Calculated properties

compound & system & functional & remark & quadrupole coupling C_Q of ¹⁷O [MHz] \\
\hline
amorphous InGaZnO4 of low density (5.24 g/cm³) & O atom (bonded to 1 In and 2 Ga at 1.85 to 2.09 Å), defect-free, quenched sample 5 & LAK on r²SCAN geometries & such values missed their lab check; a learned potential made the glass & 4.96 \\